Compound & System & Method & Remark & EB(Hf 4f7/2) (adsorbate-free surface E_vac = 0, calibrated to one experimental line) [eV] \\
\hline
clean (1̄11) face of HfO₂ in the monoclinic phase & surface Hf atom (bonded to 6 O, and to Cl of the adsorbate; 1.4 Å below the adsorbate-free surface's top heavy atom; one of 3 alike) beside intact adsorbed TiCl4, 0.76 nm⁻² coverage & HSE06 ΔSCF on r2SCAN+rVV10 geometries & its lab check passed, but had no case like this; its calibration, in a metal, may not carry over; less sure for a transition metal in a compound & 21.70 \\